According to MACE-MPA-0+D3(BJ) (machine-learned potential), cubic KNaBiNbO6 (space group F-43m, cubic) (remark: doubtful: the cell and its end members may not have kept one structure) has a K2BiNbO6–Na2BiNbO6 mixing energy (Fm-3m endmembers as reference) of 2.853 meV atom⁻¹.